{"compound": "LiI3O8", "space_group": "P-4", "method": "PBE", "average volume per atom [Å³/atom]": 16}